Computed values

formula & system & method & remark & result \\
\hline
amorphous Si3N4 film surface with NH2 and NH site densities of 4.3 and 4.3 nm⁻², respectively & bis(ethylcyclopentadienyl)ruthenium adsorbed on a full inhibitor layer of butanoic acid (bound by nPrCOOH + NH2* → C4H7O2* + NH3; 4.3 per nm²), less one molecule per cell,, 1.16 nm² cell & transition-state theory on rev-vdW-DF2//r²SCAN+rVV10 & not checked against measurements; one patch of a glass that a learned potential made; the slab has a lower form; with estimated vibrations & Arrhenius activation energy E_a,des for desorption of the intact molecule, T = 250 °C 0.57 eV; log10 k_des (k_des in s⁻¹) for desorption of the intact molecule at 150 °C 11.4; log10 k_des (k_des in s⁻¹) for desorption of the intact molecule at 250 °C 12.7 \\
clean (111) surface of copper & RuO4 adsorbed on a full inhibitor layer of ethanol (bound by EtOH → C2H5O* + ½ H2; 4.7 per nm²), less one molecule per cell,, 1.48 nm² cell & transition-state theory on rev-vdW-DF2//r²SCAN+rVV10 & not checked against measurements; the inhibitors move aside, over an unknown barrier; with estimated vibrations & Arrhenius activation energy E_a,des for desorption of the intact molecule, T = 250 °C 2.77 eV; log10 k_des (k_des in s⁻¹) for desorption of the intact molecule at 150 °C -16.0; log10 k_des (k_des in s⁻¹) for desorption of the intact molecule at 250 °C -9.7; log10 k_des (k_des in s⁻¹) for desorption of the intact molecule at 350 °C -5.4 \\
amorphous SiO2 with 4.1 OH per nm² & Mo(CO)6 adsorbed on a full inhibitor layer of 1,2,4-triazole (bound by triazole + OH* → C2H2N3* + H2O; 3.4 per nm²), less one molecule per cell,, 1.45 nm² cell & transition-state theory on rev-vdW-DF2//r²SCAN+rVV10 & not checked against measurements; one patch of a glass that a learned potential made; the slab has a lower form; with estimated vibrations & Arrhenius activation energy E_a,des for desorption of the intact molecule, T = 250 °C 0.45 eV; log10 k_des (k_des in s⁻¹) for desorption of the intact molecule at 150 °C 11.1; log10 k_des (k_des in s⁻¹) for desorption of the intact molecule at 250 °C 12.1; log10 k_des (k_des in s⁻¹) for desorption of the intact molecule at 350 °C 12.8 \\
clean (110) surface of tungsten & trichloro(cyclopentadienyl)hafnium adsorbed on a full inhibitor layer of aniline (bound by aniline → C6H6N* + ½ H2; 2.0 per nm²), less one molecule per cell,, 1.48 nm² cell & transition-state theory on optB88-vdW//r²SCAN+rVV10 & not checked against measurements; with estimated vibrations & Arrhenius activation energy E_a,des for desorption of the intact molecule, T = 250 °C 2.20 eV; log10 k_des (k_des in s⁻¹) for desorption of the intact molecule at 150 °C -7.6; log10 k_des (k_des in s⁻¹) for desorption of the intact molecule at 250 °C -2.5; log10 k_des (k_des in s⁻¹) for desorption of the intact molecule at 350 °C 0.8 \\
a-TiO2 with an OH site density of 4.1 sites/nm² & tetrakis(dimethylamido)hafnium adsorbed on a full inhibitor layer of (dimethylamino)trimethylsilane (bound by SiMe3(NMe2) + H* → SiC3H9* + C2H7N; 3.4 per nm²), less one molecule per cell,, 1.46 nm² cell & transition-state theory on optB88-vdW//r²SCAN+rVV10 & not checked against measurements; one patch of a glass that a learned potential made; with estimated vibrations & Arrhenius activation energy E_a,des for desorption of the intact molecule, T = 250 °C 1.05 eV; log10 k_des (k_des in s⁻¹) for desorption of the intact molecule at 150 °C 6.6; log10 k_des (k_des in s⁻¹) for desorption of the intact molecule at 250 °C 9.0; log10 k_des (k_des in s⁻¹) for desorption of the intact molecule at 350 °C 10.6 \\
hydroxylated monoclinic ZrO2(-111) facet bearing 4.5 bridging OH groups per square nanometer & (cyclopentadienyl)tris(dimethylamido)hafnium adsorbed, 1.33 nm² cell & transition-state theory on ωB97M-V//r²SCAN+rVV10 & not checked against measurements; a lower, reacted state exists; includes a rearrangement of the surface & Arrhenius activation energy E_a,des for desorption of the intact molecule, T = 250 °C 1.42 eV; log10 k_des (k_des in s⁻¹) for desorption of the intact molecule at 150 °C 5.9; log10 k_des (k_des in s⁻¹) for desorption of the intact molecule at 250 °C 9.2; log10 k_des (k_des in s⁻¹) for desorption of the intact molecule at 350 °C 11.4; log10 k_des (k_des in s⁻¹) for desorption of the intact molecule at 450 °C 12.9 \\
clean (110) surface of molybdenum & MoCl5 adsorbed on a full inhibitor layer of 1,2,4-triazole (bound by triazole → C2H3N3*; 2.6 per nm²), 1.54 nm² cell & transition-state theory on r²SCAN+rVV10 & not checked against measurements; with estimated vibrations & Arrhenius activation energy E_a,des for desorption of the intact molecule, T = 400 °C 2.69 eV; log₁₀ of the Arrhenius prefactor for desorption of the intact molecule, in s⁻¹, at 400 °C 18.1; log10 k_des (k_des in s⁻¹) for desorption of the intact molecule at 250 °C -7.9; log10 k_des (k_des in s⁻¹) for desorption of the intact molecule at 400 °C -2.1; log10 k_des (k_des in s⁻¹) for desorption of the intact molecule at 550 °C 1.6 \\
clean (001) surface of C54-type TiSi2 & MoO2Cl2 adsorbed on a full inhibitor layer of butanal (bound by butanal → C4H7O* + H*; 3.8 per nm²), 1.57 nm² cell & transition-state theory on r²SCAN+rVV10 & not checked against measurements; other bonds change too; the reference layer relaxed to a lower form; the slab has a lower form; with estimated vibrations & Arrhenius activation energy E_a,des for desorption of the intact molecule, T = 400 °C 1.90 eV; log₁₀ of the Arrhenius prefactor for desorption of the intact molecule, in s⁻¹, at 400 °C 17.9; log10 k_des (k_des in s⁻¹) for desorption of the intact molecule at 250 °C -0.4; log10 k_des (k_des in s⁻¹) for desorption of the intact molecule at 400 °C 3.7; log10 k_des (k_des in s⁻¹) for desorption of the intact molecule at 550 °C 6.3 \\
a-Al2O3 with an OH site density of 7.2 sites/nm² & MoCl5 adsorbed on a full inhibitor layer of butylphosphonic acid (bound by BuPO3H2 + OH* → PC4H10O3* + H2O; 5.4 per nm²), less one molecule per cell,, 1.11 nm² cell & transition-state theory on optB88-vdW//r²SCAN+rVV10 & not checked against measurements; one patch of a glass that a learned potential made; the reference layer relaxed to a lower form; the slab has a lower form; with estimated vibrations & Arrhenius activation energy E_a,des for desorption of the intact molecule, T = 400 °C 1.41 eV; log10 k_des (k_des in s⁻¹) for desorption of the intact molecule at 250 °C 5.8; log10 k_des (k_des in s⁻¹) for desorption of the intact molecule at 400 °C 8.9; log10 k_des (k_des in s⁻¹) for desorption of the intact molecule at 550 °C 10.8 \\
amorphous WO3 with 4.1 OH per nm² (a model of tungsten's native oxide) & MoCl5 adsorbed on a full inhibitor layer of bis(dimethylamino)dimethylsilane (bound by SiMe2(NMe2)2 + 2 H* → SiC4H13N* + C2H7N; 2.0 per nm²), 1.46 nm² cell & transition-state theory on optB88-vdW//r²SCAN+rVV10 & not checked against measurements; one patch of a glass that a learned potential made; other bonds change too; with estimated vibrations & Arrhenius activation energy E_a,des for desorption of the intact molecule, T = 400 °C 0.70 eV; log10 k_des (k_des in s⁻¹) for desorption of the intact molecule at 250 °C 9.8; log10 k_des (k_des in s⁻¹) for desorption of the intact molecule at 400 °C 11.3; log10 k_des (k_des in s⁻¹) for desorption of the intact molecule at 550 °C 12.2 \\
clean TiN (100) facet & RuO4 adsorbed on a full inhibitor layer of butylphosphonic acid (bound by BuPO3H2 → PC4H10O3* + ½ H2; 5.6 per nm²), less one molecule per cell,, 1.78 nm² cell & transition-state theory on rev-vdW-DF2//r²SCAN+rVV10 & not checked against measurements; its electronic state is in doubt; the adsorbed precursor is ionized, so this holds only at about one per cell; with estimated vibrations & Arrhenius activation energy E_a,des for desorption of the intact molecule, T = 250 °C 0.94 eV; log10 k_des (k_des in s⁻¹) for desorption of the intact molecule at 150 °C 4.1; log10 k_des (k_des in s⁻¹) for desorption of the intact molecule at 250 °C 6.3; log10 k_des (k_des in s⁻¹) for desorption of the intact molecule at 350 °C 7.7 \\
bare Ru(0001) & tetrakis(dimethylamido)hafnium adsorbed on a full inhibitor layer of C6H6 (bound by C6H6 → C6H6*; 2.5 per nm²), 1.57 nm² cell & transition-state theory on optB88-vdW//r²SCAN+rVV10 & not checked against measurements; with estimated vibrations & Arrhenius activation energy E_a,des for desorption of the intact molecule, T = 250 °C 0.84 eV; log10 k_des (k_des in s⁻¹) for desorption of the intact molecule at 150 °C 9.1; log10 k_des (k_des in s⁻¹) for desorption of the intact molecule at 250 °C 11.0; log10 k_des (k_des in s⁻¹) for desorption of the intact molecule at 350 °C 12.3 \\